| Formula | Space group | Theory | Remark | Formation enthalpy [eV per atom] | lab value |
|---|---|---|---|---|---|
| NbNi | P4/mmm | BEEF-vdW | - | -0.15 | NbNi (phase not stated): formation enthalpy -45.2 kJ/mol |
| Fe10GaSn5 | Immm | SevenNet-l3i5 (machine-learned potential) | doubtful: it relaxed to a cell whose proportions differ from the given one's by over 8% | 0.04 | - |
| InSbSTe2 | Pm | PET-MAD-S 1.6+D3(BJ) (machine-learned potential) | - | -0.38 | - |
| ordered Sn0.5Si0.3Ge0.2 | Cm | DFT (r2SCAN) | - | 0.12 | - |